DFT results

When ordered LiMg0.5Zn0.5H3 (R3, no. 146) is calculated with HISS (remark: doubtful: the cell and its end members may not have kept one structure), the energy of mixing from LiMgH3 and LiZnH3 in the R3c structure is 23.17 meV/atom.